HISS predicts that an N dangling bond (backed by two Si) with Se in place of the N near the interface of Si4O5N2 on Si(001) (4.5 Å into the amorphous Si4O5N2 from interface 2) (remark: one site in one model; not checked against measurements) has a passivation reaction energy (negative if exothermic) exchanging atoms with trigonal Se and N2 molecules (Fermi level at mid-gap of Si) of -0.67 eV.